* MnFe4Co2Ni (I4/mmm), neutral Ni vacancy, 32-atom cell: BEEF-vdW density of states within about 0.4 eV of the Fermi energy 0.918 states/eV per atom, spin polarisation in the vicinity of the Fermi level -25.68 %, M_tot per cell 68.92 μ_B, largest on-site spin moment 2.729 μ_B
* CaRh2GaSi (I4mm), Sn dopant on a Ga site (Sn_Ga), 1 of 5 replaced: BEEF-vdW density of states within about 0.4 eV of the Fermi energy 0.408 states/eV per atom
* Ti5Cu3Al2 (P3m1), neutral Al-on-Cu antisite (site 3 of 3), 40-atom cell: HSE06 density of states within about 0.4 eV of the Fermi energy 0.533 states/eV per atom
* Ta3Ru (Fm-3m), Fe dopant on a Ru site (Fe_Ru), 1 of 8 replaced: HSE06 density of states within about 0.4 eV of the Fermi energy 0.608 states/eV per atom
* Y2Cu3InGa4 (C222), Al dopant on a Ga site (Al_Ga) (site 1 of 3), 1 of 12 replaced: HSE06 density of states within about 0.4 eV of the Fermi energy 0.302 states/eV per atom
* MnNi14Sn (P4/mmm), neutral O interstitial defect (O_i), 32 atoms per supercell: SOGGA density of states within about 0.4 eV of the Fermi energy 1.365 states/eV per atom, spin polarisation in the vicinity of the Fermi level -35.45 %, M_tot per cell 19.14 μ_B, largest on-site spin moment 3.138 μ_B
* Sc4BiAs2 (P2_1/m): PBEsol density of states within about 0.4 eV of the Fermi energy 0.640 states/eV per atom
* Ba2Pd6AlB (C2/m), neutral Pd vacancy, 30-atom cell: N12 density of states within about 0.4 eV of the Fermi energy 0.432 states/eV per atom